Task: estimate the PBEsol + Boltzmann transport with electron-phonon scattering result for β-WB (cell edges c, a, b in order of increasing length) (remark: the same calculation in r2SCAN missed its lab check).
Answer: phonon-limited resistivity at 295 K (along a) 15.9 μΩ cm, phonon-limited resistivity at 295 K (along b) 12.1 μΩ cm, phonon-limited resistivity at 295 K (along c) 11.5 μΩ cm, phonon-limited resistivity at 295 K (from the conductivity's mean over directions) 12.9 μΩ cm and electron mean free path at 295 K, as ρλ over the phonon-limited resistivity 5.42 nm